Calculated properties

r²SCAN on HSE06 geometries run on rutile (TiO2), substitutional Mo on the Ti site, charge +1, spin 1/2, about Cs symmetry, nucleus: Ti with 6 O at 1.91 to 2.02 Å, 2.99 Å from the atom with the most spin, mean of 2 alike (remark: hardly checked against measurements for such a metal; its structure isn't quite that of the measured centre; in a test radical the isotropic part was over 25% off the all-electron value) finished: A_iso(⁴⁷Ti) = -9.73 MHz, dipolar hyperfine constant T for ⁴⁷Ti (A∥ = a_iso + 2T) = 0.16 MHz